Computed values

Compound & Symmetry & System & Functional & Nuclear quadrupole coupling constant of ¹¹B [MHz] & Voronoi spin population of the atom [electrons] \\
\hline
h-boron nitride & - & Si_B-V_B associate, at the measured lattice, charge -3, spin 1/2, about C1 symmetry, nucleus: B with 3 N at 1.42 to 1.47 Å, 3.23 Å from the atom with the most spin & r2SCAN on HSE06 geometries & 3.59 & 0.039 \\
wurtzite gallium nitride & P6₃mc, no. 186 & B_Ga-Mg_Ga associate, charge 0, spin 1/2, about C1 symmetry, nucleus: B with 3 N at 1.48 to 1.55 Å, part of the defect, 2.79 Å from the atom with the most spin & r2SCAN on HSE06 geometries & 3.59 & -0.003 \\